Simulation summary

| Formula | Case | Method | Remark | Result |
|---|---|---|---|---|
| InAlP2 (P-4m2) with Zn on 3.12% of the Al sites (3.4×10²⁰ cm⁻³) | ordered alloy, periodic array of neutral dopants, at the undoped r2SCAN lattice, no spin-orbit coupling | r2SCAN meta-GGA | not checked against measurements | band velocity relative to the undoped band's (corrected for the array's band folding, at the Fermi surface) 0.99; spectral weight kept by the unfolded band (at the Fermi surface) 86 %; share of the band on Zn (at the Fermi surface) 1.9 %; share of the band on the replaced atom before doping (at the Fermi surface) 0.2 % |
| InAs (F-43m) with Hg on 3.12% of the In sites (5.6×10²⁰ cm⁻³) | periodic array of neutral dopants, at the undoped r2SCAN+rVV10 lattice, no spin-orbit coupling | r2SCAN meta-GGA | not checked against measurements | band velocity relative to the undoped band's (corrected for the array's band folding, at the Fermi surface) 1; spectral weight kept by the unfolded band (at the Fermi surface) 88 %; share of the band on Hg (at the Fermi surface) 4.2 %; share of the band on the replaced atom before doping (at the Fermi surface) 0.8 % |
| F-43m GaSb host with aluminum incorporated at 3.12% of the gallium lattice positions (5.5×10²⁰ cm⁻³) | ordered neutral dopants, r2SCAN+rVV10 lattice parameters of the pristine host, spin-orbit coupling neglected | LAK on r2SCAN geometries | not checked against measurements | band velocity relative to the undoped band's (corrected for the array's band folding, conduction band, at the level that one electron per dopant would reach) 0.99; spectral weight kept by the unfolded band (conduction band, at the level that one electron per dopant would reach) 99 %; share of the band on Al (conduction band, at the level that one electron per dopant would reach) 0.6 %; share of the band on the replaced atom before doping (conduction band, at the level that one electron per dopant would reach) 1.5 % |
| F-43m AlP host with zinc incorporated at 3.12% of the aluminum lattice positions (7.6×10²⁰ cm⁻³) | periodic dopants in charge state q = 0, undoped lattice parameters from r2SCAN, w/o SOC | LAK on r2SCAN geometries | not checked against measurements | band velocity relative to the undoped band's (corrected for the array's band folding, at the Fermi surface) 0.97; spectral weight kept by the unfolded band (at the Fermi surface) 77 %; share of the band on Zn (at the Fermi surface) 5.8 %; share of the band on the replaced atom before doping (at the Fermi surface) 0.5 % |
| BAs (F-43m) with Sn on 1.56% of the B sites (5.7×10²⁰ cm⁻³) | periodic array of neutral dopants, at the undoped r2SCAN lattice, no spin-orbit coupling | TASK on r2SCAN geometries | not checked against measurements | band velocity relative to the undoped band's (corrected for the array's band folding, at the Fermi surface) 0.99; spectral weight kept by the unfolded band (at the Fermi surface) 73 %; share of the band on Sn (at the Fermi surface) 5.7 %; share of the band on the replaced atom before doping (at the Fermi surface) 0.7 % |
| BAs (F-43m) with Sn on 6.25% of the B sites (2.3×10²¹ cm⁻³) | periodic array of neutral dopants, at the undoped r2SCAN lattice, no spin-orbit coupling | TASK on r2SCAN geometries | not checked against measurements | band velocity relative to the undoped band's (corrected for the array's band folding, at the Fermi surface) 0.99; spectral weight kept by the unfolded band (at the Fermi surface) 83 %; share of the band on Sn (at the Fermi surface) 9.8 %; share of the band on the replaced atom before doping (at the Fermi surface) 2.8 % |
| Ge-doped AlAs (F-43m, 6.25% of As sites substituted, 1.4×10²¹ cm⁻³) | periodic dopants in charge state q = 0, undoped lattice parameters from r2SCAN, w/o SOC | TASK on r2SCAN geometries | not checked against measurements; the mass is rough, as the band is strongly mixed | band velocity relative to the undoped band's (corrected for the array's band folding, at the Fermi surface) 1.03 |
| heavily Pb-doped Si3Ge (P-4m2) with 1.04% substitution on the Si sublattice (3.8×10²⁰ cm⁻³) | ordered (non-random) alloy, ordered array of neutral dopants, site adjacent to 2 Si and 2 Ge atoms, undoped-host r2SCAN cell, site point group C2v, SOC off | LAK on r2SCAN geometries | not checked against measurements; another form is close in energy, and other methods may prefer it | band velocity relative to the undoped band's (corrected for the array's band folding, conduction band, at the level that one electron per dopant would reach) 0.99; spectral weight kept by the unfolded band (conduction band, at the level that one electron per dopant would reach) 98 %; share of the band on Pb (conduction band, at the level that one electron per dopant would reach) 0.7 %; share of the band on the replaced atom before doping (conduction band, at the level that one electron per dopant would reach) 0.7 % |
| GaAlAs2 (P-4m2) with Te on 3.12% of the As sites (6.8×10²⁰ cm⁻³) | ordered alloy, periodic array of neutral dopants, at the undoped r2SCAN lattice, no spin-orbit coupling | HSE06 on r2SCAN geometries | not checked against measurements | band velocity relative to the undoped band's (corrected for the array's band folding, at the Fermi surface) 1.01; spectral weight kept by the unfolded band (at the Fermi surface) 98 %; share of the band on Te (at the Fermi surface) 2.6 %; share of the band on the replaced atom before doping (at the Fermi surface) 1.1 % |
| F-43m SiGe host with vanadium incorporated at 3.12% of the germanium lattice positions (7.3×10²⁰ cm⁻³) | long-range-ordered alloy, regularly spaced neutral dopants, constrained to the pristine r2SCAN cell, no SO coupling | HSE06 on r2SCAN geometries | not checked against measurements | band velocity relative to the undoped band's (corrected for the array's band folding, at the Fermi surface) 0.80; spectral weight kept by the unfolded band (at the Fermi surface) 81 %; share of the band on V (at the Fermi surface) 11 %; share of the band on the replaced atom before doping (at the Fermi surface) 1.9 % |
| F-43m SiGe host with nitrogen incorporated at 0.926% of the germanium lattice positions (2.2×10²⁰ cm⁻³) | neutral dopants periodically arranged in the ordered alloy, cell fixed to the undoped r2SCAN one, site point group 3m, spin-orbit interaction omitted | r2SCAN meta-GGA | not checked against measurements | band velocity relative to the undoped band's (corrected for the array's band folding, conduction band, at the level that one electron per dopant would reach) 0.89; spectral weight kept by the unfolded band (conduction band, at the level that one electron per dopant would reach) 86 %; share of the band on N (conduction band, at the level that one electron per dopant would reach) 0.4 %; share of the band on the replaced atom before doping (conduction band, at the level that one electron per dopant would reach) 0.5 % |
| β-Ga2O3 (C2/m) with Lu on 4.17% of the Ga sites (1.6×10²¹ cm⁻³) | periodic array of neutral dopants, site beside 6 O, at the undoped r2SCAN lattice, site symmetry m, no spin-orbit coupling | HSE06 on r2SCAN geometries | not checked against measurements | band velocity relative to the undoped band's (corrected for the array's band folding, conduction band, at the level that one electron per dopant would reach) 1; spectral weight kept by the unfolded band (conduction band, at the level that one electron per dopant would reach) 96 %; share of the band on Lu (conduction band, at the level that one electron per dopant would reach) 0.8 %; share of the band on the replaced atom before doping (conduction band, at the level that one electron per dopant would reach) 2.1 % |